threefold-coordinated Ge site (two Ge neighbors, one O neighbor) with Cl added to its dangling bond near the GeO2/Ge(001) boundary, 0.8 Å into the Ge from interface 1 | HISS (remark: one site in one model; shallow levels aren't counted; a lower structure may be missing) | stable charge state throughout the Ge band gap: 0.00 e